First-principles data

Calculations on an O atom (in a molecule with no bond to the surface; bonded to S; accepting 2 H bonds from O) of intact adsorbed MeSO3H on (101) surface of α-cristobalite SiO2 with a single-silanol density of 4.9 nm⁻² (coverage 0.61 per nm²) with r²SCAN on r²SCAN+rVV10 geometries yield a net Bader charge of the oxygen atom in the ground state of -1.36 e, a Bader charge of O with the core hole (hole charge included) of -0.76 e and a core-hole-induced increase in the adsorbate's Bader electron count (overestimates CT) of 0.09.